First-principles data

hydroxylated hexagonal La2O3(0001), with 10.0 OH per nm², surface O atom (bonded to 3 La, and to B of the adsorbate; 0.8 Å below the adsorbate-free surface's top heavy atom) beside reacted B2H6 (rearranged), coverage 0.83 per nm²
functional: HSE06 ΔSCF on r²SCAN+rVV10 geometries
remark: its lab check passed, but had no case like this; one of several forms of this termination; the surface is metastable, as it has a lower form; the substrate's O line converged slowly; other products may be lower; a little less sure, as it converged slowly
core-level O 1s binding-energy shift (relative to the substrate's own line): 1.78 eV

fivefold site on the (01-12) surface of GaF<sub>3</sub>, reaction Ga* + PEt3(g) → Ga(PEt3)* at a top Ga atom (originally bonded to 5 F), 2.01 nm^2 surface supercell
functional: RPBE//r²SCAN+rVV10
remark: not checked against measurements; a state may be metastable
reaction energy of the ligand's uptake: -0.89 eV

layer-doped t-ZrO<sub>2</sub> (P42/nmc, Al cation fraction 12.5%, adjacent cation planes parallel to the polar phase's ac plane filled in succession, charge compensated by vacancies on 3.12% of the O sublattice), Zr<sub>28</sub>Al<sub>4</sub>O<sub>62</sub> periodic cell, no epitaxial constraint, relaxed lattice
functional: HSE06 on r²SCAN+rVV10 geometries
remark: not checked against measurements
calculated band gap (counting any defect levels): 5.5 eV

octafluorocyclobutane adsorbed on bare β-Si3N4(0001), coverage 0.67 per nm², reacted: split into C4F5 (on N and Si) and 3 × F (on Si), 3 C-F bonds opened
functional: HSE06-D3//r²SCAN+rVV10
remark: not checked against measurements; the surface is metastable, as it has a lower form; other products may be lower
reactive adsorption energy from the gas (negative if exothermic): -6.99 eV

zinc-blende gallium(III) phosphide in #216, vacancy on the phosphorus sublattice (V<sub>P</sub>), overall spin moment 0 μB when the defect charge is -1, 1 μB when it is -2
functional: DD-r²SCAN
remark: one charge is never the lowest (negative U)
transition level above valence band (-1/-2): 2.08 eV
transition level below conduction band (-1/-2): 0.27 eV

the reaction Si2H6* → SiH3SiH2* + H* on Si-terminated C54-TiSi2(111) precovered with 5.9 I per nm², 1.36 nm² cell
functional: r²SCAN+rVV10//rev-vdW-DF2
remark: the same calculation in rev-vdW-DF2 missed its lab check on clean surfaces' barriers; the layer has a lower arrangement that the search missed; the surface itself rearranges; the layer rearranges into a higher form than its reference, and a lower one may exist; it binds differently on the clean surface
energy of the transition state less that on the clean surface, both relative to the gas: 0.87 eV

clean Ru(0001) surface, O atom (bonded to C; one of 3 alike) of intact adsorbed Cr(CO)6, at a coverage of 0.99/nm²
functional: r²SCAN ΔSCF on r²SCAN+rVV10 geometries
remark: its lab check passed, but had no case like this; at best metastable, as a reacted form is lower; a charge-transfer final state, so the main line may lie higher
core-level O 1s binding energy (from the Fermi level, calibrated to one measured line): 532.79 eV

amorphous InGaZnO_x (In/Ga/Zn molar ratio 1/1/4), Zn atom (neighbours O at 1.88, 2.08 and 2.11 Å; H at 1.63 Å; nearest metal Ga at 2.66 Å; 1.35 Å from the defect) at an O vacancy holding one H (charge -1; as H on metal; the missing O was bonded to 2 Ga and 2 Zn; nearest metals Zn at 1.3 Å, Ga at 1.9 Å, Ga at 2.4 Å, Zn at 2.5 Å and Zn at 2.9 Å)
functional: r²SCAN ΔSCF
remark: not checked against measurements; a learned potential made the glass; metals trap two of the electrons, and in HSE06 such forms are almost never as stable as charge +1; without the cell's charged background, about 0.2 eV higher per unit of positive charge
core-level Zn 2p binding-energy shift (relative to its element's mean in the defect-free film): 0.48 eV

gaseous MoH2(EtCp)(SiH3)
functional: PBE0-D3(BJ)//ωB97X-D3(BJ)
energy of the singlet relative to the triplet: 18.9 kJ/mol

the aqueous cleavage of the Si-C bond of Si(OH)3-CH2Si(OH)3 (a cluster model of SiC or SiCO) by HF, 3 further explicit waters, etchant at 1 mol/L, associative path
functional: B3LYP-D4/C-PCM
remark: this method missed its lab check
Gibbs energy rise at 25 °C (between the two points that set ωB97M-V's barrier): 146.5 kJ/mol

amorphous InZnO_x (In/Zn = 1/1), O atom (bonded to 3 In and 1 Zn; 3.57 Å from the defect) at an O vacancy holding one H (charge -1; as H on metal; the missing O was bonded to 1 In and 3 Zn; nearest metals Zn at 2.2 Å, Zn at 2.2 Å, Zn at 2.2 Å, In at 2.3 Å and Zn at 2.7 Å)
functional: HSE06 on r²SCAN geometries
remark: such values missed their lab check; a learned potential made the glass; it may ionize in a larger cell; metals trap two of the electrons, and in HSE06 such forms are almost never as stable as charge +1
quadrupole coupling C_Q of ¹⁷O: 2.30 MHz

KTaO<sub>3</sub> (potassium tantalum oxide) in #221, cubic perovskite, uniaxial tension along [111], lateral stresses relaxed
functional: r²SCAN
remark: run without spin, though a magnetic state lies lower at the highest stress; past the first instability in r2SCAN
lowest phonon frequency (over a small supercell's wavevectors without the translations, negative if imaginary, at 1% tensile strain): -0.76 THz
lowest phonon frequency (over a small supercell's wavevectors without the translations, negative if imaginary, at 2.5% tensile strain): -2.35 THz
lowest phonon frequency (over a small supercell's wavevectors without the translations, negative if imaginary, at 5% tensile strain): -3.95 THz
lowest phonon frequency (over a small supercell's wavevectors without the translations, negative if imaginary, at 10% tensile strain): -6.40 THz
lowest phonon frequency (over a small supercell's wavevectors without the translations, negative if imaginary, at 17.5% tensile strain): -10.32 THz
lowest phonon frequency (over a small supercell's wavevectors without the translations, negative if imaginary, at 27.5% tensile strain): -15.35 THz